MACE-MPA-0 (machine-learned potential) predicts that Ti3Mo2Zn (Cmmm) has a bulk modulus of 128 GPa.
MACE-MPA-0+D3(BJ) (machine-learned potential) predicts that K2Li2SnTe4 (Fmm2, no. 42) (+3.6% (001) biaxial strain, out-of-plane dimension fixed) has an energy relative to the unstrained cell of 11.43 meV/atom and a mean in-plane stress, positive in tension of 1.531 GPa.
HSE06 hybrid DFT gives KLiBe2As2 (P-3m1, no. 164) a calculated band gap of 1.98 eV.
DFT (PBEsol) predicts that Al2C3N6 (R-3c, no. 167) has a hole mass (harmonic mean over directions) of 1.313 m_e, a shear modulus (Hill average) of 54.81 GPa, a Young's modulus (Hill average) of 140.2 GPa, an elastic constant C11 of 138.5 GPa and an elastic constant C12 of 45.68 GPa.
HSEsol predicts that WSi2C3 (P3m1, no. 156) has a calculated band gap of 0.00 eV.
rMS-RPBEl gives MgCuPdAu (Pmmm, no. 47) a volume of 14.9 Å³ per atom.
r2SCAN meta-GGA gives CsCd4P3 (P4/mmm, no. 123) an electron effective mass of 0.26 electron masses.
HSE06 hybrid DFT predicts that Nb3W2 (I4/mmm, no. 139) has a density of states within about 0.2 eV of the Fermi level of 0.739 states/eV per atom.
HSE06 hybrid DFT gives TaPdAl (I4mm) a calculated band gap of 0.00 eV.
HISS predicts that Mg2AlIn3O8 (R-3m, no. 166) has a calculated band gap of 4.77 eV.
r²SCAN+D3(BJ) gives HfPt2Se5Te (P3m1) (-0.8% biaxial strain in the (0001) plane) a lowest optical phonon at the zone centre (negative if imaginary) of 19.41 cm⁻¹.
r²SCAN0 predicts that Ga2AlN2P (Imm2, no. 44) (+2.4% (001) biaxial strain, out-of-plane dimension fixed) has a calculated band gap of 1.95 eV.
r2SCAN meta-GGA predicts that MgCd3SeTe3 (Amm2, no. 38) has a hole mass (harmonic mean over directions) of 0.291 m_e.
HSE06 hybrid DFT predicts that SrBaNI (P6_3mc, no. 186) has a calculated band gap of 2.60 eV.
DFT (PBEsol) predicts that CdZn3O4 (R3m) (at 3 GPa) (remark: without LO-TO splitting) has a highest zone-center phonon of 578 cm⁻¹.
PET-OMat-S (machine-learned potential) predicts that Au2CrInO4 (C2/m, no. 12) (remark: not the ground state) has a bulk modulus of 131 GPa.
MACE-MPA-0 (machine-learned potential) gives Mg2PbGeAs4 (I-4, no. 82) a shear modulus (Hill average) of 12.80 GPa, a Young's modulus (Hill average) of 35.19 GPa, an elastic constant C11 of 58.37 GPa, an elastic constant C12 of 41.58 GPa, an elastic constant C13 of 40.67 GPa and an elastic constant C33 of 58.00 GPa.
rSCAN predicts that Ti (P6/mmm, no. 191) (+2.4% strain along [1-100], no Poisson relaxation) has a mean Fermi velocity of 2.055 10⁵ m/s.
HISS gives Mg2Sc2N2SO (I4/mmm) a hole mass (harmonic mean over directions) of 0.400 m_e, a shear modulus (Hill average) of 118.8 GPa, a Young's modulus (Hill average) of 286.9 GPa, a highest zone-centre vibration of the computed cell of 580.2 cm⁻¹, a Poisson's ratio (Hill average) of 0.207 and a longitudinal speed of sound in a polycrystal of 9.383 km/s.
PET-MAD-S 1.6 (machine-learned potential) gives TiTa2 (I4/mmm) a formation energy of 0.05 eV per atom.
DFT-LDA predicts that InAl2B2As5 (R3m, no. 160) (under +2.25% shear between [11-20] and [0001]) has an energy relative to the unstrained cell of 1.215 meV/atom and a shear stress of 0.882 GPa.
DFT (PBEsol) gives HfTa3P4 (Pm-3m, no. 221) (remark: doubtful) a density of states within about 0.2 eV of the Fermi level of 0.690 states/eV per atom.
PET-MAD-S 1.6 (machine-learned potential) predicts that CdZn2S3 (I-4m2, no. 119) (+3% isotropic strain within the (001) plane) has a volume of 21.8 Å³ per atom.
r2SCAN meta-GGA gives InAl6N7 (R3m, no. 160) a static dielectric constant of 8.7.
BEEF-vdW gives MgAuCuSn (F-43m, no. 216) a lowest optical phonon at the zone centre (negative if imaginary) of 70.95 cm⁻¹.
BEEF-vdW predicts that LiAgGa2Te4 (I-42m, no. 121) has a lowest optical phonon at the zone centre (negative if imaginary) of 38.50 cm⁻¹.
r2SCAN meta-GGA predicts that FrBrCl (C2/m, no. 12) has a lattice constant a of 22.34 Å, a lattice constant b of 4.917 Å, a lattice constant c of 4.917 Å, a density of 4.265 g/cm³, a mean distance to the nearest neighbour of 2.937 Å and a β of the conventional cell of 102.6 °.
r2SCAN meta-GGA gives Sr6AlFeO2 (Fm-3m, no. 225) (ε_[111] = -0.5%, uniaxial) (remark: doubtful: the cell isn't fully relaxed) a volume of 27.5 Å³ per atom.
SevenNet-0 (machine-learned potential) predicts that KHI2 (I4/mcm, no. 140) has an elastic constant C44 of 1.77 GPa, a Poisson's ratio (Hill average) of 0.301, a longitudinal speed of sound in a polycrystal of 2.033 km/s, a transverse speed of sound in a polycrystal of 1.085 km/s and an elastic Debye temperature of 106.6 K.
PET-OMat-S (machine-learned potential) gives Mo2GaC (R3m) a bulk modulus of 183 GPa.
DFT-LDA predicts that In3Al2P2Sb3 (R3m, no. 160) has an elastic constant C44 of 25.79 GPa, a Poisson's ratio (Hill average) of 0.287, a Vickers hardness (empirical estimate) of 4.347 GPa, a longitudinal speed of sound in a polycrystal of 4.432 km/s, a transverse speed of sound in a polycrystal of 2.421 km/s and an elastic Debye temperature of 265.0 K.
EV93 gives Cd3Hg2Zn3S8 (P3m1, no. 156) a hole mass (harmonic mean over directions) of 0.461 m_e.